Relaxed structures from a DFT study of the reaction O-Fe(C5H5)* + H2S → O-Fe(SH)* + CpH (co-reactant's ligand exchange; following O-H* + FeCp2 → O-Fe(C5H5)* + CpH; the grafted Fe is bonded to one O and one OH of the surface) on α-cristobalite SiO2(101) with 4.9 single silanols per nm²

They can include metastable forms and reference structures, such as a clean host or a free molecule. Learned potentials proposed many of the starting structures, and made any amorphous part.

A slab (C5FeH22O64SSi32), relaxed in r2SCAN+rVV10 with the first 40 atoms held:
125
Lattice="12.8567 0 0 -2.0524 12.6918 0 0 0 25" pbc="T T F"
H 7.08 2.814 6
H 3.353 5.987 6
H -0.375 9.16 6
H 8.755 12.333 6
H 1.73 0.184 6.474
H 10.859 3.357 6.474
H 7.132 6.53 6.474
H 3.405 9.703 6.474
O 5.86 1.102 7.332
O 2.133 4.275 7.332
O 11.262 7.448 7.332
O 7.535 10.621 7.332
Si 6.589 2.542 7.355
Si 2.862 5.715 7.355
Si -0.866 8.888 7.355
Si 8.264 12.061 7.355
Si 2.254 0.295 7.843
O 9.267 0.518 7.774
Si 11.383 3.467 7.843
O 5.539 3.691 7.774
Si 7.656 6.64 7.843
O 1.812 6.864 7.774
Si 3.929 9.813 7.843
O 10.941 10.037 7.774
O 0 2.816 7.898
O 9.129 5.989 7.898
O 5.402 9.162 7.898
O 1.675 12.335 7.898
Si 5.232 0.017 8.345
O 2.383 1.84 8.29
Si 1.505 3.19 8.345
O 11.512 5.013 8.29
Si 10.634 6.363 8.345
O 7.785 8.186 8.29
Si 6.907 9.536 8.345
O 4.058 11.358 8.29
O 7.806 2.577 8.414
O 4.078 5.75 8.414
O 0.351 8.923 8.414
O 9.481 12.096 8.414
Si 10.774 11.238 8.847
Si 9.106 1.72 8.851
O 10.407 2.676 8.863
Si 5.377 4.891 8.859
O 6.681 5.845 8.864
Si 1.65 8.07 8.861
O 2.959 9.015 8.862
O -0.775 12.187 8.866
O 5.307 0.64 9.825
O 1.531 3.814 9.834
O 10.66 6.997 9.827
O 6.926 10.169 9.827
O 10.502 10.666 10.332
O 8.922 1.149 10.351
O 5.179 4.334 10.367
O 1.452 7.551 10.381
Si 4.61 0.359 11.248
O 0.062 2.145 11.24
O 9.195 5.328 11.23
O 1.773 11.641 11.185
Si 0.871 3.549 11.277
Si 9.987 6.74 11.263
O 5.512 8.475 11.254
Si 6.271 9.908 11.272
O 3.586 1.582 11.518
O -0.127 4.77 11.626
O 8.969 7.944 11.607
O 5.238 11.098 11.62
Si 11.043 10.845 11.844
Si 9.384 1.358 11.889
Si 5.63 4.508 11.915
Si 1.902 7.766 11.927
O -0.344 10.212 11.953
O 10.852 0.745 12.15
O 7.119 3.934 12.151
O 3.377 7.157 12.162
O 9.496 2.922 12.276
O 5.704 6.065 12.343
O -1.688 12.404 12.253
O 5.746 0.379 12.404
Si 12.405 1.098 12.374
O 2.027 3.518 12.412
Si 8.668 4.303 12.378
O 11.145 6.748 12.395
Si 4.931 7.481 12.403
O 1.988 9.307 12.394
O 7.44 9.943 12.39
Si 1.149 10.707 12.375
Si 3.354 2.637 12.72
O 8.325 0.577 12.824
O 4.602 3.664 12.844
Si -0.381 5.9 12.758
Si 8.75 9.07 12.752
O 10.033 10.053 12.839
Si 5.033 12.235 12.758
O 0.866 6.923 12.853
O 1.224 11.552 13.729
O -0.208 1.767 13.844
O 8.899 5.005 13.834
H 3.158 0.798 13.939
O 5.151 8.207 13.852
O 3.074 1.768 14.075
H -0.647 8.862 14.141
H 0.7 1.708 14.171
H 9.803 4.96 14.175
O -0.725 5.185 14.182
H 6.058 8.202 14.187
O 8.408 8.352 14.174
H 4.825 10.554 14.204
O 4.873 11.519 14.214
H -0.369 4.302 14.328
H 8.735 7.455 14.307
C -0.326 9.19 15.118
H 1.568 8.055 15.425
Fe 0.941 10.845 15.46
H 3.469 12.128 15.566
H 10.968 10.686 15.66
C 0.844 8.762 15.8
H 4.172 0.81 15.855
C -0.984 10.159 15.924
S 2.409 12.298 16.404
C 0.921 9.474 17.025
C -0.216 10.342 17.106
H 1.704 9.386 17.763
H -0.445 11.013 17.919

A slab (C5FeH22O64SSi32, net moment 2 μB), relaxed in r2SCAN+rVV10 with the first 40 atoms held:
125
Lattice="12.8567 0 0 -2.0524 12.6918 0 0 0 25" pbc="T T F"
H 7.08 2.814 6
H 3.353 5.987 6
H -0.375 9.16 6
H 8.755 12.333 6
H 1.73 0.184 6.474
H 10.859 3.357 6.474
H 7.132 6.53 6.474
H 3.405 9.703 6.474
O 5.86 1.102 7.332
O 2.133 4.275 7.332
O 11.262 7.448 7.332
O 7.535 10.621 7.332
Si 6.589 2.542 7.355
Si 2.862 5.715 7.355
Si -0.866 8.888 7.355
Si 8.264 12.061 7.355
Si 2.254 0.295 7.843
O 9.267 0.518 7.774
Si 11.383 3.467 7.843
O 5.539 3.691 7.774
Si 7.656 6.64 7.843
O 1.812 6.864 7.774
Si 3.929 9.813 7.843
O 10.941 10.037 7.774
O 0 2.816 7.898
O 9.129 5.989 7.898
O 5.402 9.162 7.898
O 1.675 12.335 7.898
Si 5.232 0.017 8.345
O 2.383 1.84 8.29
Si 1.505 3.19 8.345
O 11.512 5.013 8.29
Si 10.634 6.363 8.345
O 7.785 8.186 8.29
Si 6.907 9.536 8.345
O 4.058 11.358 8.29
O 7.806 2.577 8.414
O 4.078 5.75 8.414
O 0.351 8.923 8.414
O 9.481 12.096 8.414
Si 10.773 11.238 8.847
Si 9.106 1.72 8.851
O 10.407 2.676 8.863
Si 5.377 4.891 8.859
O 6.681 5.845 8.864
Si 1.65 8.069 8.861
O 2.958 9.015 8.862
O -0.775 12.187 8.866
O 5.307 0.64 9.825
O 1.531 3.813 9.834
O 10.66 6.997 9.827
O 6.929 10.17 9.826
O 10.499 10.665 10.33
O 8.921 1.148 10.35
O 5.18 4.335 10.367
O 1.453 7.554 10.383
Si 4.609 0.36 11.248
O 0.06 2.148 11.243
O 9.194 5.328 11.231
O 5.509 8.476 11.25
O 1.77 11.643 11.183
Si 0.871 3.551 11.279
Si 9.985 6.741 11.264
Si 6.271 9.908 11.269
O 3.587 1.584 11.521
O -0.124 4.774 11.627
O 8.967 7.945 11.607
O 5.237 11.099 11.612
Si 11.041 10.845 11.841
Si 9.383 1.357 11.888
Si 5.63 4.511 11.916
Si 1.901 7.769 11.93
O -0.346 10.209 11.947
O 10.851 0.743 12.148
O 7.118 3.935 12.153
O 3.377 7.161 12.166
O -1.688 12.404 12.25
O 9.495 2.921 12.274
O 5.703 6.068 12.343
O 5.743 0.374 12.408
Si 12.403 1.097 12.374
O 2.026 3.518 12.413
Si 8.668 4.302 12.379
O 11.143 6.749 12.395
Si 4.931 7.484 12.403
O 1.987 9.311 12.395
O 7.437 9.944 12.39
Si 1.145 10.708 12.371
Si 3.355 2.64 12.723
O 8.323 0.576 12.822
O 4.601 3.669 12.845
Si -0.382 5.903 12.758
Si 8.747 9.071 12.751
O 10.03 10.055 12.836
Si 5.034 12.232 12.753
O 0.863 6.929 12.856
O 1.199 11.56 13.72
O -0.213 1.763 13.846
O 8.901 5.002 13.836
O 5.155 8.215 13.849
H 3.146 0.803 13.94
O 3.082 1.773 14.081
H -0.658 8.896 14.144
H 0.693 1.7 14.179
H 9.806 4.958 14.174
O -0.726 5.188 14.182
H 6.063 8.206 14.183
O 8.403 8.356 14.174
H 4.833 10.542 14.192
O 4.878 11.508 14.206
H -0.364 4.309 14.333
H 8.742 7.466 14.317
C -0.386 9.247 15.129
H 10.907 10.801 15.519
Fe 0.927 10.924 15.466
H 3.508 12.089 15.538
H 1.385 7.989 15.613
C -1.064 10.28 15.85
H 4.222 0.793 15.873
C 0.692 8.763 15.905
S 2.466 12.272 16.398
C 0.746 9.551 17.073
C -0.358 10.48 17.058
H -0.61 11.175 17.844
H 1.48 9.465 17.861

A slab (C5FeH22O64SSi32), relaxed in r2SCAN+rVV10 with the first 40 atoms held:
125
Lattice="12.8567 0 0 -2.0524 12.6918 0 0 0 25" pbc="T T F"
H 7.08 2.814 6
H 3.353 5.987 6
H -0.375 9.16 6
H 8.755 12.333 6
H 1.73 0.184 6.474
H 10.859 3.357 6.474
H 7.132 6.53 6.474
H 3.405 9.703 6.474
O 5.86 1.102 7.332
O 2.133 4.275 7.332
O 11.262 7.448 7.332
O 7.535 10.621 7.332
Si 6.589 2.542 7.355
Si 2.862 5.715 7.355
Si -0.866 8.888 7.355
Si 8.264 12.061 7.355
Si 2.254 0.295 7.843
O 9.267 0.518 7.774
Si 11.383 3.467 7.843
O 5.539 3.691 7.774
Si 7.656 6.64 7.843
O 1.812 6.864 7.774
Si 3.929 9.813 7.843
O 10.941 10.037 7.774
O 0 2.816 7.898
O 9.129 5.989 7.898
O 5.402 9.162 7.898
O 1.675 12.335 7.898
Si 5.232 0.017 8.345
O 2.383 1.84 8.29
Si 1.505 3.19 8.345
O 11.512 5.013 8.29
Si 10.634 6.363 8.345
O 7.785 8.186 8.29
Si 6.907 9.536 8.345
O 4.058 11.358 8.29
O 7.806 2.577 8.414
O 4.078 5.75 8.414
O 0.351 8.923 8.414
O 9.481 12.096 8.414
Si 10.774 11.238 8.847
Si 9.106 1.72 8.851
O 10.407 2.676 8.863
Si 5.377 4.891 8.859
O 6.681 5.845 8.864
Si 1.65 8.069 8.86
O 2.959 9.015 8.862
O -0.775 12.187 8.866
O 5.308 0.64 9.825
O 1.531 3.814 9.833
O 10.66 6.997 9.827
O 6.927 10.169 9.827
O 10.502 10.667 10.332
O 8.922 1.149 10.351
O 5.179 4.335 10.367
O 1.452 7.551 10.381
Si 4.611 0.358 11.248
O 0.062 2.145 11.239
O 9.195 5.328 11.231
O 1.774 11.64 11.182
Si 0.871 3.549 11.276
Si 9.987 6.74 11.264
O 5.512 8.474 11.254
Si 6.272 9.908 11.272
O 3.586 1.581 11.517
O -0.127 4.77 11.626
O 8.97 7.944 11.608
O 5.238 11.097 11.619
Si 11.043 10.846 11.844
Si 9.384 1.357 11.889
Si 5.63 4.509 11.916
Si 1.901 7.765 11.926
O -0.344 10.214 11.953
O 10.852 0.744 12.15
O 7.118 3.934 12.152
O 3.377 7.157 12.161
O 9.495 2.922 12.276
O 5.703 6.065 12.345
O -1.688 12.405 12.255
O 5.746 0.378 12.405
Si 12.405 1.099 12.374
O 2.026 3.518 12.411
Si 8.667 4.302 12.379
O 11.145 6.748 12.395
Si 4.931 7.481 12.403
O 1.987 9.307 12.393
O 7.44 9.943 12.391
Si 1.15 10.707 12.374
Si 3.354 2.637 12.719
O 8.325 0.576 12.824
O 4.601 3.665 12.844
Si -0.381 5.899 12.757
Si 8.75 9.07 12.753
O 10.033 10.054 12.839
Si 5.033 12.234 12.758
O 0.866 6.922 12.853
O 1.226 11.553 13.727
O -0.209 1.771 13.843
O 8.899 5.004 13.835
H 3.154 0.798 13.937
O 5.147 8.209 13.852
O 3.072 1.768 14.074
H -0.641 8.86 14.143
H 0.7 1.716 14.169
H 9.803 4.959 14.175
O -0.724 5.183 14.181
H 6.054 8.204 14.188
O 8.409 8.354 14.175
H 4.822 10.551 14.2
O 4.873 11.516 14.214
H -0.37 4.299 14.326
H 8.739 7.459 14.311
C -0.327 9.196 15.119
H 1.557 8.053 15.455
Fe 0.937 10.853 15.459
H 10.969 10.705 15.634
H 3.477 12.105 15.58
H 4.195 0.808 15.831
C 0.833 8.768 15.817
C -0.988 10.177 15.911
S 2.409 12.301 16.402
C 0.903 9.491 17.035
C -0.231 10.365 17.099
H 1.679 9.407 17.78
H -0.464 11.043 17.906

A slab (C5FeH22O64SSi32, net moment 2 μB), relaxed in r2SCAN+rVV10 with the first 40 atoms held:
125
Lattice="12.8567 0 0 -2.0524 12.6918 0 0 0 25" pbc="T T F"
H 7.08 2.814 6
H 3.353 5.987 6
H -0.375 9.16 6
H 8.755 12.333 6
H 1.73 0.184 6.474
H 10.859 3.357 6.474
H 7.132 6.53 6.474
H 3.405 9.703 6.474
O 5.86 1.102 7.332
O 2.133 4.275 7.332
O 11.262 7.448 7.332
O 7.535 10.621 7.332
Si 6.589 2.542 7.355
Si 2.862 5.715 7.355
Si -0.866 8.888 7.355
Si 8.264 12.061 7.355
Si 2.254 0.295 7.843
O 9.267 0.518 7.774
Si 11.383 3.467 7.843
O 5.539 3.691 7.774
Si 7.656 6.64 7.843
O 1.812 6.864 7.774
Si 3.929 9.813 7.843
O 10.941 10.037 7.774
O 0 2.816 7.898
O 9.129 5.989 7.898
O 5.402 9.162 7.898
O 1.675 12.335 7.898
Si 5.232 0.017 8.345
O 2.383 1.84 8.29
Si 1.505 3.19 8.345
O 11.512 5.013 8.29
Si 10.634 6.363 8.345
O 7.785 8.186 8.29
Si 6.907 9.536 8.345
O 4.058 11.358 8.29
O 7.806 2.577 8.414
O 4.078 5.75 8.414
O 0.351 8.923 8.414
O 9.481 12.096 8.414
Si 10.773 11.238 8.847
Si 9.106 1.72 8.851
O 10.407 2.676 8.863
Si 5.377 4.891 8.859
O 6.681 5.845 8.864
Si 1.65 8.069 8.861
O 2.958 9.015 8.862
O -0.775 12.187 8.866
O 5.307 0.64 9.825
O 1.532 3.813 9.834
O 10.66 6.997 9.827
O 6.928 10.169 9.826
O 10.5 10.665 10.33
O 8.921 1.148 10.35
O 5.18 4.335 10.367
O 1.453 7.552 10.383
Si 4.61 0.359 11.249
O 0.063 2.145 11.241
O 9.195 5.327 11.232
O 1.773 11.641 11.184
Si 0.872 3.549 11.278
Si 9.987 6.74 11.264
O 5.512 8.474 11.251
Si 6.272 9.907 11.27
O 3.587 1.581 11.522
O -0.125 4.771 11.627
O 8.969 7.943 11.609
O 5.238 11.097 11.614
Si 11.043 10.845 11.841
Si 9.385 1.356 11.887
Si 5.631 4.509 11.915
Si 1.902 7.766 11.929
O -0.344 10.209 11.946
O 10.853 0.742 12.146
O 7.119 3.933 12.152
O 3.378 7.157 12.162
O 9.496 2.92 12.274
O 5.705 6.066 12.344
O -1.686 12.403 12.251
O 5.745 0.374 12.407
Si 12.405 1.096 12.373
O 2.027 3.517 12.413
Si 8.668 4.301 12.379
O 11.145 6.748 12.395
Si 4.932 7.481 12.403
O 1.988 9.308 12.394
O 7.439 9.944 12.39
Si 1.148 10.705 12.371
Si 3.356 2.638 12.724
O 8.326 0.575 12.822
O 4.602 3.667 12.845
Si -0.381 5.9 12.758
Si 8.749 9.071 12.752
O 10.033 10.054 12.837
Si 5.035 12.232 12.754
O 0.866 6.925 12.855
O 1.202 11.555 13.721
O -0.213 1.765 13.844
O 8.901 4.999 13.836
O 5.152 8.211 13.849
H 3.147 0.802 13.942
O 3.081 1.773 14.082
H -0.658 8.891 14.14
H 0.692 1.702 14.177
H 9.805 4.955 14.175
O -0.724 5.185 14.182
H 6.059 8.204 14.186
O 8.405 8.358 14.176
H 4.827 10.545 14.195
O 4.879 11.51 14.209
H -0.367 4.302 14.329
H 8.747 7.469 14.321
C -0.374 9.231 15.126
Fe 0.938 10.91 15.467
H 3.507 12.1 15.541
H 1.412 7.977 15.567
H 10.916 10.77 15.558
H 4.209 0.791 15.885
C 0.72 8.744 15.879
C -1.048 10.25 15.87
S 2.464 12.269 16.403
C 0.786 9.516 17.057
C -0.323 10.44 17.068
H 1.531 9.423 17.834
H -0.567 11.124 17.866

A slab (C5FeH22O64SSi32), relaxed in r2SCAN+rVV10 with the first 40 atoms held:
125
Lattice="12.8567 0 0 -2.0524 12.6918 0 0 0 25" pbc="T T F"
H 7.08 2.814 6
H 3.353 5.987 6
H -0.375 9.16 6
H 8.755 12.333 6
H 1.73 0.184 6.474
H 10.859 3.357 6.474
H 7.132 6.53 6.474
H 3.405 9.703 6.474
O 5.86 1.102 7.332
O 2.133 4.275 7.332
O 11.262 7.448 7.332
O 7.535 10.621 7.332
Si 6.589 2.542 7.355
Si 2.862 5.715 7.355
Si -0.866 8.888 7.355
Si 8.264 12.061 7.355
Si 2.254 0.295 7.843
O 9.267 0.518 7.774
Si 11.383 3.467 7.843
O 5.539 3.691 7.774
Si 7.656 6.64 7.843
O 1.812 6.864 7.774
Si 3.929 9.813 7.843
O 10.941 10.037 7.774
O 0 2.816 7.898
O 9.129 5.989 7.898
O 5.402 9.162 7.898
O 1.675 12.335 7.898
Si 5.232 0.017 8.345
O 2.383 1.84 8.29
Si 1.505 3.19 8.345
O 11.512 5.013 8.29
Si 10.634 6.363 8.345
O 7.785 8.186 8.29
Si 6.907 9.536 8.345
O 4.058 11.358 8.29
O 7.806 2.577 8.414
O 4.078 5.75 8.414
O 0.351 8.923 8.414
O 9.481 12.096 8.414
Si 9.108 1.721 8.85
Si 1.648 8.068 8.849
O 10.408 2.679 8.862
Si 5.377 4.891 8.856
O 6.679 5.847 8.864
O 2.957 9.014 8.866
Si 10.78 11.238 8.854
O -0.775 12.193 8.863
O 5.278 0.632 9.83
O 1.54 3.84 9.819
O 10.663 7.009 9.821
O 6.896 10.153 9.839
O 1.42 7.509 10.349
O 8.938 1.156 10.351
O 5.183 4.32 10.357
O 10.576 10.671 10.352
O 0.093 2.163 11.218
O 9.153 5.377 11.213
Si 4.602 0.389 11.271
Si 0.873 3.581 11.257
Si 9.97 6.775 11.252
O 5.456 8.547 11.35
Si 6.256 9.96 11.307
O 1.765 11.669 11.28
O 3.578 1.615 11.536
O -0.147 4.788 11.593
O 8.977 7.998 11.587
O 5.27 11.191 11.645
Si 9.416 1.401 11.88
Si 5.641 4.522 11.9
Si 1.896 7.718 11.878
Si 11.077 10.869 11.882
O 10.882 0.788 12.149
O 7.122 3.933 12.149
O 3.354 7.064 12.094
O -0.317 10.24 12.094
O 9.53 2.975 12.23
O 5.73 6.089 12.285
O 2.028 9.26 12.321
O -1.66 12.438 12.261
O 5.751 0.449 12.409
Si 12.436 1.133 12.368
O 2.027 3.588 12.391
Si 8.667 4.332 12.359
O 11.122 6.752 12.39
Si 4.885 7.459 12.406
O 7.439 9.97 12.409
Si 1.212 10.67 12.45
Si 3.343 2.697 12.714
Si -0.406 5.901 12.738
O 8.36 0.651 12.835
O 4.603 3.706 12.842
O 0.844 6.93 12.84
Si 8.757 9.102 12.757
O 10.026 10.101 12.846
Si 5.052 12.33 12.787
O -0.166 1.835 13.822
O 8.897 5.028 13.818
O 4.947 8.058 13.922
O 1.399 11.384 13.863
H 3.221 0.934 14.072
H 0.756 1.813 14.118
O 3.004 1.882 14.089
H 9.8 4.985 14.159
O -0.727 5.17 14.159
H 8.675 7.419 14.232
H 5.797 8.381 14.242
O 8.459 8.356 14.171
H -0.408 4.266 14.269
O 4.922 11.684 14.265
H 4.029 11.444 14.547
H 1.178 8.282 14.634
H 3.088 8.547 14.928
S 1.946 8.783 15.628
H 4.913 0.976 15.718
Fe 1.79 11.035 15.663
H 2.315 0.611 16.327
C 4.513 0.202 16.356
C 3.137 0.007 16.678
H 4.281 11.736 16.934
C 3.212 11.873 16.999
C 0.986 11.556 17.521
C 2.302 11.054 17.715
H 0.08 11.139 17.932
H 2.562 10.167 18.273

A slab (C5FeH22O64SSi32, net moment 2 μB), relaxed in r2SCAN+rVV10 with the first 40 atoms held:
125
Lattice="12.8567 0 0 -2.0524 12.6918 0 0 0 25" pbc="T T F"
H 7.08 2.814 6
H 3.353 5.987 6
H -0.375 9.16 6
H 8.755 12.333 6
H 1.73 0.184 6.474
H 10.859 3.357 6.474
H 7.132 6.53 6.474
H 3.405 9.703 6.474
O 5.86 1.102 7.332
O 2.133 4.275 7.332
O 11.262 7.448 7.332
O 7.535 10.621 7.332
Si 6.589 2.542 7.355
Si 2.862 5.715 7.355
Si -0.866 8.888 7.355
Si 8.264 12.061 7.355
Si 2.254 0.295 7.843
O 9.267 0.518 7.774
Si 11.383 3.467 7.843
O 5.539 3.691 7.774
Si 7.656 6.64 7.843
O 1.812 6.864 7.774
Si 3.929 9.813 7.843
O 10.941 10.037 7.774
O 0 2.816 7.898
O 9.129 5.989 7.898
O 5.402 9.162 7.898
O 1.675 12.335 7.898
Si 5.232 0.017 8.345
O 2.383 1.84 8.29
Si 1.505 3.19 8.345
O 11.512 5.013 8.29
Si 10.634 6.363 8.345
O 7.785 8.186 8.29
Si 6.907 9.536 8.345
O 4.058 11.358 8.29
O 7.806 2.577 8.414
O 4.078 5.75 8.414
O 0.351 8.923 8.414
O 9.481 12.096 8.414
Si 9.108 1.721 8.85
Si 1.648 8.068 8.849
O 10.408 2.679 8.862
Si 5.377 4.891 8.855
O 6.679 5.847 8.864
O 2.956 9.014 8.866
Si 10.779 11.237 8.854
O -0.775 12.193 8.863
O 5.28 0.631 9.831
O 1.54 3.839 9.82
O 10.664 7.009 9.821
O 6.896 10.154 9.839
O 1.419 7.507 10.348
O 8.937 1.156 10.351
O 5.182 4.319 10.356
O 10.574 10.669 10.351
O 0.097 2.158 11.22
O 9.162 5.369 11.212
Si 4.605 0.386 11.271
Si 0.875 3.577 11.259
Si 9.974 6.77 11.253
O 5.461 8.542 11.344
Si 6.259 9.956 11.308
O 1.765 11.668 11.275
O 3.581 1.612 11.538
O -0.145 4.782 11.598
O 8.977 7.989 11.59
O 5.271 11.183 11.654
Si 9.416 1.396 11.88
Si 5.644 4.519 11.897
Si 1.898 7.715 11.876
Si 11.079 10.864 11.88
O 10.883 0.782 12.144
O 7.125 3.929 12.141
O 3.357 7.06 12.089
O -0.313 10.234 12.085
O 9.532 2.969 12.236
O 5.733 6.085 12.284
O 2.031 9.256 12.321
O -1.657 12.432 12.262
O 5.751 0.443 12.412
Si 12.437 1.127 12.368
O 2.031 3.585 12.392
Si 8.669 4.327 12.357
O 11.127 6.749 12.39
Si 4.888 7.455 12.399
O 7.442 9.962 12.409
Si 1.215 10.666 12.443
Si 3.347 2.695 12.715
Si -0.403 5.898 12.74
O 8.362 0.644 12.834
O 4.607 3.704 12.842
O 0.849 6.925 12.842
Si 8.761 9.095 12.759
O 10.03 10.094 12.843
Si 5.052 12.324 12.795
O -0.169 1.827 13.824
O 8.892 5.027 13.816
O 4.945 8.056 13.914
O 1.404 11.378 13.855
H 3.223 0.933 14.07
H 0.752 1.803 14.123
O 3.013 1.881 14.092
H 9.792 4.981 14.165
O -0.722 5.172 14.164
H 8.667 7.411 14.23
H 5.785 8.406 14.232
O 8.469 8.353 14.175
H -0.399 4.271 14.28
O 4.924 11.68 14.273
H 4.029 11.512 14.602
H 1.172 8.233 14.694
H 3.115 8.525 14.85
S 2.015 8.739 15.622
Fe 1.788 10.974 15.636
H 4.917 0.937 15.732
H 2.297 0.562 16.287
C 4.513 0.162 16.367
C 1.057 12.647 16.656
H 4.277 11.769 17.054
C 3.205 11.888 17.068
C 0.952 11.549 17.534
C 2.271 11.054 17.74
H 0.046 11.141 17.954
H 2.524 10.173 18.311

A slab (C5FeH22O64SSi32, net moment 4 μB), relaxed in r2SCAN+rVV10 with the first 40 atoms held:
125
Lattice="12.8567 0 0 -2.0524 12.6918 0 0 0 25" pbc="T T F"
H 7.08 2.814 6
H 3.353 5.987 6
H -0.375 9.16 6
H 8.755 12.333 6
H 1.73 0.184 6.474
H 10.859 3.357 6.474
H 7.132 6.53 6.474
H 3.405 9.703 6.474
O 5.86 1.102 7.332
O 2.133 4.275 7.332
O 11.262 7.448 7.332
O 7.535 10.621 7.332
Si 6.589 2.542 7.355
Si 2.862 5.715 7.355
Si -0.866 8.888 7.355
Si 8.264 12.061 7.355
Si 2.254 0.294 7.843
O 9.266 0.518 7.774
Si 11.383 3.467 7.843
O 5.539 3.691 7.774
Si 7.656 6.64 7.843
O 1.812 6.864 7.774
Si 3.929 9.813 7.843
O 10.942 10.037 7.774
O 0 2.816 7.898
O 9.129 5.989 7.898
O 5.402 9.162 7.898
O 1.675 12.335 7.898
Si 5.232 0.017 8.345
O 2.383 1.84 8.29
Si 1.505 3.19 8.345
O 11.512 5.013 8.29
Si 10.634 6.363 8.345
O 7.785 8.186 8.29
Si 6.907 9.536 8.345
O 4.058 11.358 8.29
O 7.806 2.577 8.414
O 4.078 5.75 8.414
O 0.351 8.923 8.414
O 9.48 12.096 8.414
Si 9.107 1.721 8.849
O 10.407 2.678 8.864
Si 5.377 4.89 8.854
O 6.678 5.848 8.864
Si 1.65 8.066 8.857
O 2.956 9.017 8.862
Si 10.781 11.238 8.852
O -0.777 12.197 8.863
O 5.269 0.677 9.81
O 1.521 3.826 9.828
O 10.653 7.008 9.823
O 6.891 10.171 9.833
O 5.188 4.296 10.345
O 10.588 10.662 10.35
O 8.939 1.144 10.351
O 1.455 7.506 10.36
Si 4.551 0.418 11.226
O 9.149 5.385 11.235
O 1.73 11.692 11.172
O 0.023 2.211 11.259
Si 0.848 3.608 11.273
Si 9.967 6.782 11.258
O 5.458 8.543 11.319
Si 6.239 9.957 11.292
O 3.534 1.634 11.53
O -0.144 4.839 11.599
O 8.968 8.009 11.587
O 5.239 11.18 11.645
Si 9.401 1.399 11.881
Si 5.638 4.511 11.887
Si 1.916 7.746 11.899
Si 11.085 10.891 11.877
O -0.31 10.283 12.128
O 10.851 0.769 12.201
O 9.519 2.969 12.224
O 7.119 3.921 12.153
O 5.742 6.081 12.235
O 3.374 7.104 12.155
O -1.674 12.465 12.226
O 2.046 9.306 12.266
O 5.711 0.467 12.36
Si 12.41 1.146 12.392
O 2 3.594 12.409
Si 8.66 4.329 12.371
O 11.116 6.789 12.397
Si 4.921 7.461 12.412
O 7.429 10 12.393
Si 1.238 10.712 12.394
Si 3.321 2.707 12.727
Si -0.4 5.954 12.748
Si 8.751 9.133 12.729
Si 4.997 12.354 12.73
O 8.326 0.644 12.832
O 4.589 3.711 12.826
O 0.85 6.971 12.846
O 10.017 10.13 12.837
O 8.902 4.998 13.837
O 1.536 11.469 13.765
O -0.195 1.788 13.868
O 5.131 8.052 13.909
H 3.281 0.977 14.146
O 3.003 1.906 14.107
H 0.719 1.748 14.186
H 9.812 4.958 14.164
O -0.755 5.228 14.164
H 6.044 8.14 14.206
O 8.41 8.424 14.163
O 4.7 11.724 14.223
H 8.795 7.558 14.338
H -0.31 4.401 14.372
H 8.091 11.957 14.551
H 5.496 11.538 14.776
Fe 2.831 11.072 15.083
H 7.882 10.254 15.461
S 7.537 11.534 15.702
H 2.705 8.245 15.925
C 2.827 9.225 16.359
H 5.038 9.445 16.441
H 0.729 9.921 16.685
C 4.063 9.855 16.657
C 1.79 10.104 16.779
C 3.795 11.119 17.231
C 2.389 11.287 17.296
H 4.531 11.849 17.536
H 1.869 12.142 17.699
